formula; symmetry; system; method; result
LaAgIn; Imm2; -; r²SCAN; "plasma frequency ωp 2.33 eV; root-mean-square Fermi velocity 3.28 ×10⁵ m/s; product of resistivity and mean free path 33.4 ×10⁻¹⁶ Ω m²; lowest plasma frequency ωp 2.14 eV; maximum plasma frequency 2.57 eV; ρ0λ along the best axis 27.2 ×10⁻¹⁶ Ω m²"
InAuNi4; F-43m, #216; Au-197 Moessbauer spectrometry; r²SCAN; Au quadrupole splitting 0.00 mm/s